First-principles data

Hf-substituted perovskite SrTiO₃ (1 Hf on Ti sites per 4 formula units), (110) film coherently strained to SrRuO₃, space group P1, pseudocubic axes with a ≤ b
functional: r2SCAN+rVV10
remark: this method missed its lab check; for one orientation of the dopants; the cell is polar, so this may be a frozen ferroelectric's response; r2SCAN+rVV10 missed a lab check of how strain shifts anatase's soft mode; omits the quantum motion that keeps real SrTiO3 non-polar
a-axis soft-mode frequency: 93 1/cm
soft TO mode frequency for E ∥ b: 40 1/cm
frequency of the soft mode polarized along c: 125 1/cm
soft-mode dielectric strength normalised to the sum over all polar phonons (E ∥ a): 0.25
Δε_soft/ε_ion along b: 0.20
fraction of the c-axis ionic permittivity due to the soft mode: 0.35

amorphous In-Ga-Zn oxide (In:Ga:Zn = 1:3:2), O atom (bonded to 2 In, 1 Ga and 1 Zn; 3.81 Å from the defect) at interstitial H (charge +1; as a hydroxyl; nearest metals Ga at 2.4 Å, In at 2.7 Å, In at 2.7 Å, Ga at 3.0 Å and Zn at 3.3 Å)
functional: LAK on r2SCAN geometries
remark: such values missed their lab check; a learned potential made the glass
nuclear quadrupole coupling constant C_Q of ¹⁷O: -2.96 MHz

initially clean Al(110) after adsorption of 26.7 F atoms per nm², 0.90 nm² surface cell
functional: r2SCAN+rVV10
remark: a rebuilt layer, which a real surface needn't reach; from a provisional projection
avg. ICOHP (Al–Al back bonds, intact), before modification, surface Al binding 1 added F: -1.65 eV
avg. ICOHP (Al–Al back bonds, intact), after modification, surface Al bound to 1 added F: -2.22 eV

gaseous ZnMeEt⁺, doublet, cation of: ethyl(methyl)zinc
functional: ωB97X-D3(BJ)
zero-point vibrational energy: 2.673 eV

Ir on Ta's site in amorphous Ta4N, mean over sites
functional: PBEsol on r2SCAN geometries
remark: not checked against measurements; a learned potential made the glass; sites were chosen for an easy hop of the host's atom
binding energy to a neighboring Ta vacancy (positive = attractive): -0.07 eV
activation barrier for a jump into an adjacent vacant Ta site: 1.83 eV
vacancy-hop activation energy relative to Ta self-diffusion (migration barrier difference minus binding energy): 1.04 eV

Ag at the Σ7 (111) twist grain boundary in fcc Cu, 0.86 solute atoms per nm²
functional: RPBE
remark: the same calculation in r2SCAN missed its lab check
segregation energy at the most favorable segregation site, referenced to the lowest-energy bulk Cu site (negative means segregation is favorable): -0.14 eV

pair of neutral Na and Pb atoms in vacuum, lowest-energy electronic solution found, classical scattering integral over the repulsive part of the pair potential, energy as E_CM
functional: scalar-relativistic Hartree-Fock
remark: not checked against measurements
momentum transfer cross-section σ_mt at a collision energy of 100 eV: 4.00 Å²
momentum transfer cross-section σ_mt at a collision energy of 300 eV: 2.42 Å²
momentum transfer cross-section σ_mt at a collision energy of 1000 eV: 1.22 Å²
momentum transfer cross-section σ_mt at a collision energy of 3000 eV: 0.607 Å²

bare NiAl(110), Ta atom (bonded to 5 Cl, and to Ni of the surface) of intact adsorbed TaCl5, coverage 1.08 per nm²
functional: r2SCAN+rVV10
distance from Ta to its nearest bonded Cl neighbour: 2.37 Å
longest Ta-Cl bond distance: 2.44 Å
r(Ta_ads–Ni_surf): 2.41 Å
height z (z = 0 at the top heavy atom of the adsorbate-free surface): 2.3 Å

Ir(CH₂CHCH₂)₂* → Ir(CH₂CHCH₂)* + CH₂CHCH₂* over the Si-terminated (011) facet of IrSi (b < a < c)
functional: RPBE//rev-vdW-DF2
remark: the barrier may be too low, as DFT didn't follow the whole path
barrier height from the adsorbed reactant to the transition state: 0.26 eV

Mo growth on Mo(110) by thermal ALD, half-cycle A: Mo(C₆H₆)(CO)₃, half-cycle B: O₂, doses: 10 Pa for 2 s then 100 Pa for 10 s, with 5 s purges
functional: a mean-field microkinetic model on r2SCAN+rVV10//rev-vdW-DF2 (worse than guessing on published processes)
remark: this model missed its lab check; the model has no sink for the precursor's carbon, so any that stays limits growth; saturation is unsure, as dense layers rebuild the surface; no growth of Mo, with solid MoO2 favoured; that may be false, as this functional puts deposition too far uphill; the lack of growth may be false, as a ligand can't leave in the model
net per-cycle Mo growth at 100 °C: 0.00 atoms/nm²
net per-cycle Mo growth at 200 °C: 0.00 atoms/nm²

amorphous ZrSiO₄ network, reaction Si-O + H2O → Si-OH + H-O of one molecule with one Si-O bond, Si–O scission at a site chosen as representative, 1.58 Å bond, target Si bound to 4 O, leaving-group O shared by 1 Si and 1 Zr with a bridging angle of 140°
functional: PBE0-D3(BJ) on r2SCAN+rVV10 geometries
remark: barely checked against measurements; a learned potential made the glass; other bonds change too; probably about 0.2 eV too low, to judge by coupled cluster on molecules; the search is unsure in glasses with a metal; the attacked bond doesn't fully break
saddle-point energy (isolated molecule + pristine glass taken as zero): 1.17 eV

Cl⁻ production by DEA to gas-phase MoClBr₄ with MoBr₄ as the neutral fragment
functional: r2SCAN-D4//ωB97X-D3(BJ)
remark: not checked against measurements
thermochemical threshold E_th(0 K): -1.57 eV

gaseous CoOF2, name: difluorooxocobalt
functional: B2GP-PLYP-D3(BJ)//ωB97X-D3(BJ)
E(sextet) − E(quartet): 1.40 eV

MgO (Fm-3m), In on Mg's site, charge +1, no free-carrier scattering, 1e20 defects/cm³
functional: HSE06 (partly with r2SCAN force constants) + T-matrix and Boltzmann transport
remark: the same calculation in r2SCAN missed its lab check on dopants that give free carriers; the defect's scattering is probably a little low
LTC at 300 K with the defect modelled solely by changes in interatomic force constants: 50.5 W m⁻¹ K⁻¹

otherwise H-covered GaN(0001), reaction SiH2(g) + NH2* → NH(SiH3)* (insertion in a surface bond) at a surface Ga atom, H on three top atoms in four, a neighbouring Ga bears H, 1.05 nm² cell
functional: RPBE//r2SCAN+rVV10
remark: not checked against measurements; a higher saddle may lie on the way; the surface rearranged as it relaxed
surface reaction barrier from the adsorbed reactant, E_act: 3.10 eV
reverse reaction barrier: 2.47 eV

N–Si bond cleavage in adsorbed SiN, leaving N* and Si*, on RuAl(100) with Al termination
functional: harmonic transition-state theory on optB88-vdW//rev-vdW-DF2
remark: the same calculation in rev-vdW-DF2 missed its lab check on barriers
log10 of the forward rate constant in s⁻¹ at 200 °C: -0.9
log10 of the forward rate constant in s⁻¹ at 300 °C: 1.5
log10 of the forward rate constant in s⁻¹ at 400 °C: 3.2
log10 of the reverse rate coefficient in s⁻¹ per surface site at 300 °C, for unit coverages of the reacting species: 3.4

perovskite-type BaTiO₃, R3m phase, (110) film, biaxial strain of 0%
functional: r2SCAN+rVV10
remark: not checked against measurements
O character of the VBM: 0.99
normalized projection of the CBM onto Ti atoms: 0.89
normalized projection of the CBM onto O atoms: 0.10

bixbyite In₂O₃ (Ia3̄), S at the O position (S_O), net charge +2 e
functional: DFT-r2SCAN
mean Bader charge on 2 O atoms at 3.3 Å from the defect centre: -1.27 e
Bader atomic charge at a single In site (distance to defect centre: 3.4 Å): 1.94 e
mean Bader charge on 2 O atoms at 3.4 Å from the defect centre: -1.27 e
Bader atomic charge at a single In site (distance to defect centre: 3.5 Å): 1.93 e
Bader atomic charge at a single O site (distance to defect centre: 3.5 Å): -1.27 e
Bader atomic charge at a single O site (distance to defect centre: 3.9 Å): -1.26 e

an isolated pair of neutral B and Si atoms, lowest electronic state found, relative to the separate atoms
functional: scalar-relativistic CCSD(T)
remark: not checked against measurements
V(r = 0.3 Å): 796.7 eV
V(r = 0.35 Å): 563.2 eV
V(r = 0.4 Å): 404.1 eV
V(r = 0.45 Å): 294.6 eV
V(r = 0.5 Å): 218.5 eV
V(r = 0.6 Å): 126.8 eV

gaseous ZrCl2(OAc), name: (acetato)dichlorozirconium
functional: ωB97M-V//ωB97X-D3(BJ)
remark: not checked against measurements; a ground state's spin is unsure; spin-contaminated
adiabatic EA: 0.97 eV

amorphous SiO2 with 4.1 OH per nm², carrying the product of O-H* + Ru(C6H6)(chd) → O-Ru(C6H6)(chd·H)*, reaction Ru(C6H6)(chd·H)* + H2 → RuH(C6H6)* + chd·H2, 1.45 nm² supercell
functional: HSE06-D3(BJ)//r2SCAN+rVV10
remark: not checked against measurements; one patch of a glass that a learned potential made; the precursor's own reaction is doubtful; the reference surface relaxed to a lower form; the slab has a lower form
ΔE_r for forming the adsorbed products from the non-interacting reactants: 0.27 eV
energy of the separated products relative to the separated reactants: 0.82 eV
desorption energy of the gaseous by-product: 0.56 eV

sapphire (Al₂O₃), C in an interstitial position (Cᵢ), net magnetization 1 μB (q = +3), 0 μB (q = +2)
functional: HISS
remark: the same atoms are lower as another defect; this method missed its lab check
(3+/2+) defect level above the top of the valence band: 3.07 eV
(3+/2+) defect level below the bottom of the conduction band: 6.37 eV

bare Ir(111) slab, surface Ir atom (bonded to H and 9 Ir; 0.1 Å above the adsorbate-free surface's top heavy atom) beside intact adsorbed GaMe3, surface concentration Γ = 0.98 nm⁻²
functional: r2SCAN ΔSCF on r2SCAN+rVV10 geometries
remark: its lab check passed, but had no case like this; at best metastable, as a reacted form is lower
iridium 4f7/2 electron binding energy below the Fermi level after calibration against a single experimental peak: 60.53 eV
XPS chemical shift of Ir 4f7/2 from the substrate component: -0.28 eV
Ir 4f7/2 CLS in the initial-state approximation, relative to the substrate peak: -0.31 eV
screening component of the substrate-referenced iridium 4f7/2 binding-energy shift: 0.03 eV

amorphous InGaZnO₄ bearing 6.9 OH groups per square nanometer, C atom (in CH3O; bonded to 3 H and O) of reacted MeOH (split into CH3O (on Ga) and H (on O)), surface concentration Γ = 0.86 nm⁻²
functional: r2SCAN ΔSCF on r2SCAN+rVV10 geometries
remark: its lab check passed, but had no case like this; one small patch, and a learned potential made the glass; the surface is metastable, as it has a lower form; other products may be lower
C 1s binding energy (referenced to the vacuum level of the adsorbate-free surface, calibrated to one measured line): 291.02 eV

gas-phase reaction NiCl → Ni + Cl
functional: ωB97M(2)//PBE0-D3(BJ)
remark: a ground state's spin is unsure
bond dissociation enthalpy at 298 K: 399.7 kJ mol⁻¹

Co (P63/mmc), free-standing 0.43 nm diameter [10-10] nanowire, 6 atoms per repeat
functional: DFT-PBEsol
remark: a lower magnetic state may have been missed
Fermi-level DOS per atom: 1.15 states/(eV atom)

amorphous In-Ga oxide (In:Ga = 1:1), O atom (bonded to 1 In and 2 Ga; 2.92 Å from the defect) at interstitial H (charge -1; as a hydroxyl; nearest metals Ga at 2.4 Å, In at 2.6 Å, Ga at 2.9 Å, Ga at 3.0 Å and Ga at 3.1 Å)
functional: DFT-r2SCAN
remark: not checked against measurements; a learned potential made the glass; metals trap two of the electrons, and in HSE06 such forms are almost never as stable as charge +1; includes a lasting rearrangement of the glass; without the cell's charged background, about 0.2 eV higher per unit of positive charge; with the core hole its sign may differ
initial-state chemical shift of the O 1s binding energy from its mean in the defect-free film: 0.15 eV
initial-state O 1s core-level shift (CLS) from the same atom's binding energy in the pristine structure: 0.05 eV

gas-phase reaction Al(MeCp)(CH3)2 → Al(CH3)2 + MeCp
functional: r2SCAN+rVV10//PBE0-D3(BJ)
remark: not checked against measurements
enthalpy of reaction at 298 K: 311.0 kJ mol⁻¹

Si (Fd3̄m), recoiling Si atom, primary knock-on atom with 4 bonds to Si, directed along [0.77 -1 0.16], 43° from head-on with a bonded neighbor, aimed 0.7 Å wide of the Si atom 3.8 Å ahead, 144-atom system at 0 K
functional: r2SCAN molecular dynamics
largest single-atom E_kin excluding the struck atom, following a recoil of 6.91 eV: 2.5 eV
largest single-atom E_kin excluding the struck atom, following a recoil of 8.29 eV: 2.1 eV
largest single-atom E_kin excluding the struck atom, following a recoil of 9.95 eV: 2.7 eV
largest single-atom E_kin excluding the struck atom, following a recoil of 11.9 eV: 3.7 eV
largest single-atom E_kin excluding the struck atom, following a recoil of 13.1 eV: 2.3 eV
largest single-atom E_kin excluding the struck atom, following a recoil of 14.3 eV: 1.8 eV

amorphous In-Ga-Zn oxide (In:Ga:Zn = 3:1:1), O atom (neighbours Ga at 1.83 Å (which has 4 O), Zn at 2.05 Å (4 O), In at 2.15 Å (6 O); H at 2.27 Å; 2.27 Å from the defect) at interstitial H (charge 0; as H on metal; nearest metals In at 1.9 Å, Ga at 2.0 Å, Zn at 2.4 Å, In at 3.5 Å and Zn at 3.6 Å)
functional: HSE06 on r2SCAN geometries
remark: a learned potential made the glass; the structure isn't a minimum in HSE06; this form is never the stable one in HSE06
s contribution to the local spin moment in the PAW sphere: 0.003 electrons
l = 1 projected spin population in the atom's PAW augmentation sphere: 0.065 electrons

boron-doped germanium (Fd-3m) with a substitutional dopant concentration of 2.0×10²⁰ cm⁻³ (0.463 at.%), neutral dopants in a periodic supercell, undoped r2SCAN lattice parameters, without SOC, CBM taken at L
functional: DFT-r2SCAN
remark: not checked against measurements
dopant-induced VB edge shift (host-core reference): 0.016 eV
remaining spectral weight at the top of the valence band: 100 %
percentage contribution of boron to the valence band maximum (VBM): 0.4 %
dopant-induced CB edge shift (host-core reference): 0.008 eV
Bloch spectral weight of the CB edge: 100 %
B character of the CBM: 0.3 %

polar orthorhombic (Pca21) ZrO2 with Sr on 3.12% of the cation sites and compensating vacancies on 1.56% of the O sites, stress-free, one quasi-random Zr31SrO63 cell
functional: DFT (LDA)
remark: not checked against measurements
a-axis length: 5.222 Å
lattice constant b: 5.021 Å
cell length c: 5.054 Å